Calculated properties

With r2SCAN0, we obtain for Lu₂In₂Se₅S (Cm) a calculated smallest direct gap of 2.125 eV.

Calculations on MgYGaO4 (Imma) with GW (G0W0 from HSE06) yield a calculated smallest direct gap of 5.218 eV.

With HLE17, we obtain for GaBP₂ (P3m1) (+2.4% (10-10) biaxial strain, out-of-plane dimension fixed) a calculated smallest direct gap of 1.308 eV.

With HSE06, we obtain for silver tetracyanoborate (P-43m) ([001] axis strained by -3%, remaining dimensions unchanged) a calculated smallest direct gap of 5.979 eV.

With MVS, we obtain for zincblende magnesium selenide (-1.2% (111) biaxial strain) a calculated smallest direct gap of 4.045 eV. As measured, unstrained MgSe (zinc blende, F-43m) has a band gap of 4.05 eV (300 K).

With HSE12, we obtain for SnGe₄Si (P3m1) a calculated smallest direct gap of 0.376 eV.

With r2SCAN+D3(BJ), we obtain for NaAg₂InCl₆ (R3) (-4.5% (0001) biaxial strain) a calculated smallest direct gap of 2.275 eV.

Calculations on ZnIn₂ZrN₄ (I-4) (same cell size and shape as ZnSc₂ZrN₄) with PBEsol0 yield a calculated smallest direct gap of 3.710 eV.